[r2SCAN with HSE06 band edges] hafnon (HfSiO4), point defect P_i (remark: a lower state may be missing; an unsure finite-size correction; the host's gap may be too narrow): ε(5+/3+) − E_v = 2.58 eV, E_c − ε(5+/3+) = 4.66 eV, ε(3+/+) − E_v = 3.70 eV, E_c − ε(3+/+) = 3.54 eV
[r2SCAN+rVV10//rev-vdW-DF2] dissociation of adsorbed CH2C(O)CHCC to adsorbed CH2CCHCC and O on Sc/Si-terminated ScSi(010) (unit cell with c < a < b) (remark: not checked against measurements; the program warned about an electronic state): Δ_rE for separately adsorbed species = 0.09 eV
[rev-vdW-DF2] CH2CCH* dissociation into CH2C* and CH* on the Al/Rh-terminated RhAl(110) surface (remark: this method missed its lab check): activation energy from the adsorbed reactant = 1.76 eV
[HSE06] zinc oxide ZnO, point defect Pd_Zn, overall spin moment 3 μB when the defect charge is +1, 2 μB when it is 0 (remark: such values missed their lab check): PL band width W(0 K) for electron capture by the +1 state = 0.39 eV
[r2SCAN] H_i in amorphous InGaZnO4 with a low mass density of 4.75 g/cm³, E_F at CBM, ½H2 as reference state, 168-atom structure no. 7 (remark: a learned potential made the glass; not checked against measurements): E_form (q = +1, most stable site) = -1.18 eV, formation energy at the most stable site in charge state -1 (hydride only at charge -1) = 0.41 eV
[harmonic transition-state theory on r2SCAN+rVV10//rev-vdW-DF2] reaction Sc(CH3NC(CH3)NCH2)* → Sc* + CH3NC(CH3)NCH2* on Al/Sc-terminated Al3Sc(111) precovered with 12.1 N per nm², periodic surface cell of 1.16 square nanometres (remark: the same calculation in rev-vdW-DF2 missed its lab check on clean surfaces' barriers; the surface itself rearranges; the layer rearranges into a lower form than its reference; the layer has a lower arrangement that the search missed; counts from the reactant's rearranged layer; the top may be too high, as its layer is in a higher form than the reactant's; may include a further rebuilding of the surface; only an estimate, as no saddle converged): log10 k_f(200 °C) in s⁻¹ = -5.9, log10 k_f(300 °C) in s⁻¹ = -2.5, log10 k_f(400 °C) in s⁻¹ = -0.2
[HSE06 on r2SCAN+rVV10 geometries] polar orthorhombic (Pca21) Hf0.5Zr0.5O2 with Gd on 6.25% of the cation sites and compensating vacancies on 1.56% of the O sites, (111) film, ε_xx = ε_yy = +1%, single SQS cell (Hf15Zr15Gd2O63), lowest unconstrained switching pathway found, 32 f.u. switched (remark: 4f levels left out): computed bandgap (at the transition state) = 5.29 eV
[PBEsol] Zr-alloyed SrTiO3 perovskite with 1 Zr on the Ti sublattice per 4 formula units, (111) film at -2% biaxial strain, space group P1, pseudocubic axes a ≤ b ≤ c, single domain at 0 K and fixed strain (remark: the same calculation in r2SCAN+rVV10 missed its lab check; for one orientation of the dopants; seems to include a switch that may be irreversible; the cell is polar, so this may be a frozen ferroelectric's response; r2SCAN+rVV10 missed a lab check of how strain shifts anatase's soft mode; omits the quantum motion that keeps real SrTiO3 non-polar): out-of-plane polarization change ΔP_⊥ under a field of 1 MV/cm applied in the softer sense = 18.75 μC/cm2, out-of-plane energy storage density at 1 MV/cm (softer polarity) = 4.91 J/cm³
[PBEsol ΔSCF on r2SCAN+rVV10 geometries] Ru(0001)-(2×2) with 0.25 ML of O in hcp sites, Si atom (in C4H12N2Si; bonded to 2 N, and to O and Ru of the surface) of reacted SiH2(NMe2)2 (split into C4H12N2Si (on O and Ru) and 2 × H (on Ru)), adsorbate coverage of 0.99 per nm² (remark: not checked against measurements; other products may be lower): core-level Si 2p3/2 binding-energy shift (relative to Si bonded to 2 H and 2 N in gaseous SiH2(NMe2)2, after adding the adsorbate-free surface's work function) = -0.56 eV
[r2SCAN-D4/SMD//B3LYP-D4] rupture of the Si–N linkage upon H2F3⁻ attack on SiF3–N(SiH3)2 (a molecular model of silicon nitride) in aqueous media, extra explicit waters: 3, etchant: 1 M, mechanism: associative (remark: this method missed its lab check): Gibbs free energy change for forming the third intermediate (adduct) from the isolated reactants at 25 °C = -68.6 kJ/mol, Gibbs free energy of the product complex relative to the separated reactants at 25 °C = -78.9 kJ/mol
[optB88-vdW//r2SCAN+rVV10] clean W(110), methoxo(methyl)bis(methylcyclopentadienyl)hafnium adsorbed on a full inhibitor layer of butanal (bound by butanal → C4H7O* + ½ H2; 4.0 per nm²), less one molecule per cell,, 1.48 nm² periodic slab model (remark: not checked against measurements): molecular E_ads, negative for exothermic adsorption = -1.31 eV
[ωB97M(2)//PBE0-D3(BJ)] gas-phase reaction Ni(Me-amd)2 + H2O → Ni(OH)(Me-amd) + HMe-amd, Me-amd: N,N'-dimethylacetamidinato (remark: not checked against measurements; far from the other functionals): reaction enthalpy at 298 K = 123.0 kJ/mol
[r2SCAN+rVV10//rev-vdW-DF2] decomposition CH2NH2* → CHNH2* + H* over Si-terminated PtSi(011), indexed with b < a < c (remark: not checked against measurements): Δ_rE for separately adsorbed species = 0.10 eV
[r2SCAN+rVV10] SnMe(NMe2)3 adsorbed on bare Cu(111), associative (non-dissociative) adsorption at 0.67 nm⁻² (remark: at best metastable, as a reacted form is lower in r2SCAN+rVV10): shortest bond length between an Sn atom of the adsorbate and an Cu atom of the surface = 2.50 angstrom, shortest bond length between an N atom of the adsorbate and an Cu atom of the surface = 2.06 angstrom, maximum change in Sn–N bond length upon adsorption = 0.288 angstrom, maximum change in Sn–C bond length upon adsorption = 0.036 angstrom, maximum change in C–N bond length upon adsorption = 0.018 angstrom
[PBEsol ΔSCF on r2SCAN+rVV10 geometries] amorphous HfO2 with a surface OH density of 6.7 nm⁻², C atom (in C5H9O2; bonded to 2 O and C) of reacted tBuCOOH (split into C5H9O2 (on Hf) and H (on O)), adsorbate coverage of 0.84 per nm² (remark: its lab check passed, but had no case like this; one small patch, and a learned potential made the glass; other products may be lower; less sure, as electrons probably drifted into a level that the hole pulls down): C 1s XPS binding energy referred to the vacuum level of the surface before adsorption and calibrated to a single measured peak = 292.65 eV
[LC-ωPBE-D3(BJ)/SMD//B3LYP-D4 with no outer waters and a literature proton hydration energy] acid dissociation [Sb(C6H4O2)(OH)(H2O)] ⇌ [Sb(C6H4O2)(OH)2]⁻ + H⁺ in water, ligand, in any protonation state: catecholate (remark: the same calculation in ωB97M-V/SMD missed its lab check; the method's mean absolute error on like measurements is 4.1 log units): acid ionization constant (pK_a) at 25 °C = 9.3
[HSE06] V_O+H+F near the interface of amorphous HfO2 on amorphous InGaZn4O7, 0.6 Å deep in a-InGaZn4O7, measured from interface 1 (remark: one site in one model; one charge is only metastable; the glass itself may hold the carrier; this method missed its lab check): thermodynamic charge-state transition energy (+2/0) measured from the valence band top of amorphous InGaZn4O7 = 3.16 eV
[ωB97X-D3(BJ)] the gas-phase abstraction MoO2Br2 + SiCl3 → MoO2Br + SiBrCl3: Mo–Br interatomic distance for the bond that reacts in the first reactant = 2.38 angstrom, Mayer's bond order for the reacting molybdenum-bromine bond in the first-listed reactant = 1.03, Hirshfeld charge q_Mo in reactant 1 = 0.83 e
[r2SCAN] the Si vacancy on Hf/Si-terminated C49 HfSi2(001), ideal cut (remark: not checked against measurements; this ideal face wouldn't be stable in equilibrium): E_f,eff (300 °C, stoichiometric bulk reference) = 0.98 eV
[vdW-DF2] EtOH adsorbed on bare θ-TaN(0001), ending in Ta, associative (non-dissociative) adsorption at 1.12 nm⁻² (remark: the same calculation in r2SCAN+rVV10 missed its lab check; the surface is metastable, as it has a lower form; at best metastable, as a reacted form is lower in r2SCAN+rVV10): ΔE_ads (negative means binding) = -0.86 eV
[binary-encounter-Bethe (BEB) theory on Hartree-Fock orbitals with an ωB97M-V threshold] gaseous c-C4F7, name: heptafluorocyclobutyl radical (remark: not checked against measurements): total electron ionization cross section at 100 eV = 11.3 Å², total electron ionization cross section at 200 eV = 10.8 Å², total electron ionization cross section at 500 eV = 7.29 Å², total electron ionization cross section at 1000 eV = 4.69 Å²
[optB88-vdW//rev-vdW-DF2] Ti(NH)Br3* dissociation into TiBr3* and NH* on the N/Ti-terminated TiN(100) surface (remark: this method puts whole depositions too far uphill): Δ_rE for separately adsorbed species = 1.94 eV
[r2SCAN] C (No. 227), brittle cleavage parallel to the (111) crystallographic plane, cleaved between atomic layers spaced 1.54 Å apart (remark: on a k-mesh that may miss the band edges): computed E_g with the two halves rigidly pulled apart by 1.4 Å = 2.10 eV, computed E_g with the two halves rigidly pulled apart by 1.9 Å = 1.99 eV, computed E_g with the two halves rigidly pulled apart by 2.6 Å = 1.78 eV, computed E_g with the two halves rigidly pulled apart by 3.6 Å = 1.74 eV
[r2SCAN] glassy Ga2O3, Ga atom (bonded to 4 O at 1.82 to 1.88 Å) (the 3rd highest in coupling of 3 such), defect-free quenched configuration #4 (remark: such values missed their lab check; a learned potential made the glass): ⁷¹Ga C_Q = -14.7 MHz, electric-field-gradient (EFG) asymmetry η = 0.22